TaNi₂(001)/BaGeF₆(112̄0) interface
functional: r2SCAN+rVV10
remark: this method failed a lab check: work of separation
work of separation: 0.512 J/m2

Pt(111)/IrGe₄(0001) interface
functional: r2SCAN+rVV10
work of separation: 3.31 J/m2
minimum interfacial distance: 2.35 angstrom

Pnma Co2Si(001) on Fm-3m ZrC(100)
functional: r2SCAN+rVV10
work of separation: 2.56 J/m2
minimum interfacial distance: 1.83 angstrom
work function difference (film minus the substrate): 0.588 eV

WB(001)/cubic La₂O₃(110) interface
functional: r2SCAN+rVV10
remark: this method failed a lab check: work of separation
work of separation: 1.23 J/m2

NiSi₂(110)/Nb₂B₃(010) interface
functional: r2SCAN+rVV10
work of separation: 3.81 J/m2
minimum interfacial distance: 2.40 angstrom
work function difference (film minus the substrate): 0.620 eV

fcc Co(111)/Ti₂AlN(0001) interface
functional: r2SCAN+rVV10
work of separation: 5.24 J/m2
minimum interfacial distance: 2.38 angstrom
work function difference (film minus the substrate): 0.0892 eV

Fm-3m Pt(111) on Cmcm CrB(111)
functional: r2SCAN+rVV10
work of separation: 4.21 J/m2
minimum interfacial distance: 2.04 angstrom
work function difference (film minus the substrate): 0.739 eV

AlP(110)/Ba₃Nb₂O₈(0001) interface
functional: r2SCAN+rVV10
work of separation: 0.285 J/m2
minimum interfacial distance: 3.34 angstrom
interface dipole (ID): 0.778 eV